Computed values

At the hybrid DFT (HSE06) level, nitrogen incorporated in place of oxygen in an amorphous InGaZnO4 network quenched at 270 kelvin per picosecond (at an O site originally bonded to Ga at 1.87 Å, Zn at 2.03 Å, Zn at 2.05 Å, In at 2.26 Å) (remark: a learned potential made the glass; not checked against measurements, and a related check on crystals missed; a single hole may be bound too weakly; one site in one model) shows an effective correlation energy U of -1.04 eV.